Q: What does r2SCAN give for Si₂HCl in #156?
A: The ΔH_f is -0.38 eV/atom.

Q: What does DD-RSH-CAM give for CaC₂-III?
A: The calculated band gap is 4.64 eV.